Computed values

Q: What does PBE give for rhombohedral TaVC₂ (10-10) (space group R-3m, No. 166) (5.3-Å-thick slab)?
A: The DOS near EF (about ±0.2 eV) is 0.491 states/eV per atom.

Task: estimate the r2SCAN result for the point defect Br_{Se} in trigonal Sn₃SeTe₂ (space group P-3m1, No. 164) (1 out of 4).
Answer: energy of substitution 0.38 eV

Task: estimate the r2SCAN+D3(BJ) result for tetradymite (Bi₂Te₂S) (space group R-3m, No. 166).
Answer: a-axis length 4.255 angstrom, c 30.42 angstrom, mass density 7.366 g cm⁻³, average nearest-neighbor distance 3.015 angstrom and mean interlayer distance 10.14 angstrom
As measured, Bi2Te2S (R-3m) has a = 4.238, c = 29.589 Å (tetradymite) and a density of 7.581 g/cm³ (tetradymite, natural mineral).

Q: What does HSE06 give for HfTiGe2O8 (space group Immm)?
A: The calculated Eg is 3.19 eV.

Task: estimate the PET-OMat-S (machine-learned potential) result for trigonal In₂NAs (space group P3m1, No. 156).
Answer: volume 22.3 Å³/atom

Q: What does MACE-MPA-0 (machine-learned potential) give for trigonal SrCd₂PSb (space group P3m1, No. 156)?
A: The Hill-averaged shear modulus GH is 21.08 GPa, the Young's modulus (Voigt–Reuss–Hill average) is 54.14 GPa, the elastic stiffness constant C11 is 73.40 GPa, the elastic stiffness constant C12 is 32.90 GPa, the elastic stiffness constant C13 is 24.32 GPa and the elastic stiffness constant C33 is 67.36 GPa.

Q: What does MACE-MPA-0 (machine-learned potential) give for trigonal Ba₂SrSn₃O₉ (space group P-3m1, No. 164)?
A: The Hill-averaged shear modulus GH is 83.12 GPa, the Young's modulus (Voigt–Reuss–Hill average) is 206.8 GPa, the ω_max(Γ) of the simulation cell is 710.3 cm^-1, the excess enthalpy over a mechanical mixture of Pm-3m BaSnO₃ and Pm-3m SrSnO₃ is 1.737 meV per atom, the Poisson's ratio νH in the Hill approximation is 0.244 and the longitudinal sound velocity vl (polycrystalline) is 6.083 km s⁻¹.

Task: estimate the r2SCAN result for hexagonal MoPb₂ (space group P6₂22, No. 180).
Answer: heat of formation 0.70 eV per atom